Al<sub>2</sub>In<sub>2</sub>PAs<sub>3</sub> (space group Cmm2, orthorhombic) ((001) in-plane biaxial strain of +1.5%) was studied in MACE-MPA-0 (machine-learned potential), where its energy relative to the unstrained cell equals 2.431 meV/atom and its mean in-plane stress, positive in tension equals 1.020 GPa.

CuLa<sub>2</sub>LiO<sub>2</sub>S<sub>2</sub> (space group P-4m2, tetragonal) was studied in HSE12s, where its calculated band gap equals 3.5 eV.

CaC2N2S2 (space group C2/c) was studied in LDA (remark: doubtful), where its electron effective mass equals 1.35 electron masses.

Ge<sub>2</sub>Sn<sub>7</sub>C<sub>3</sub> (space group Cm, monoclinic) was studied in r2SCAN, where its mean distance from the Sn site to its first shell of neighbours equals 2.602 Å.

Within rVV10, Ge<sub>2</sub>H<sub>6</sub>O<sub>2</sub>S (space group Cmcm, orthorhombic) (-1.5% [010] uniaxial strain) is found to have an energy relative to the unstrained cell of 0.206 meV/atom and a uniaxial stress, positive in tension of -0.315 GPa.

MnCoY<sub>2</sub>CSi<sub>2</sub> (space group Cm, monoclinic) was studied in PBEsol+DMFT, where its largest lasting moment of a d shell in the paramagnet equals 0.262 μB, its largest instantaneous moment of a d shell equals 1.895 μB and its mass enhancement of the quasiparticles equals 1.194.

Within r2SCAN+rVV10, In2Hf2O7 (space group C2/m) is found to have a formation energy of -2.8 eV per atom.

Hg<sub>2</sub>Cd<sub>2</sub>S<sub>3</sub>Se (space group Pm, monoclinic) ((010) in-plane biaxial strain of -1.5%) was studied in HSE06, where its volume equals 26 Å³ per atom.

CdBeGeO<sub>4</sub> (space group I-4, tetragonal) was studied in PBEsol, where its elastic constant C13 equals 79.09 GPa, its elastic constant C33 equals 102.0 GPa, its elastic constant C44 equals 54.12 GPa, its Poisson's ratio (Hill average) equals 0.307, its longitudinal speed of sound in a polycrystal equals 5.660 km/s and its transverse speed of sound in a polycrystal equals 2.987 km/s.

Within PBEsol, SnIn<sub>4</sub>Sb<sub>2</sub>Se (space group Ama2, orthorhombic) is found to have a formation energy of -0.1 eV per atom.

Ni<sub>8</sub>Zr (space group I4/mmm, tetragonal) (↑↓↑↓ spin stacking of (001) planes) was studied in PBEsol, where its magnetic moment equals 0.0 μB per atom.

Hf2ZrSiS8 (space group P-42m) was studied in PBEsol, where its shear modulus (Hill average) equals 28.88 GPa, its Young's modulus (Hill average) equals 79.82 GPa, its elastic constant C11 equals 170.9 GPa, its elastic constant C12 equals 90.27 GPa and its elastic constant C13 equals 81.13 GPa.